DFT results

crystal; space group; system; functional; result
ordered Sn0.5Ge0.5N; Ima2; (010) surface plane, t_film = 7.8 Å; PBE; "average distance from each atom to its closest neighbor 1.924 angstrom; slab thickness d between the centres of the outermost atoms 5.964 angstrom; minimum interatomic distance 1.749 angstrom"
NbMo2; -; (10-10) film, about 12 Å thick ({211} on the underlying cubic axes), with W for the outermost Mo; PBEsol; "average distance from each atom to its closest neighbor 2.623 angstrom; thickness d from the bottommost to the topmost atom 9.966 angstrom; nearest-neighbour separation between a substitutional atom and the host film 2.515 angstrom"